First-principles data

formula, space group, case, method, phonon frequency below which 50% of the heat is carried [cm-1], phonon frequency below which 90% of the heat is carried [cm-1]
K4MnMo4O15, "P-3, trigonal", absolute temperature 300 K, r2SCAN+U, 34, 141
KS8V5, "Cm, monoclinic", absolute temperature 300 K, r2SCAN, 61, 150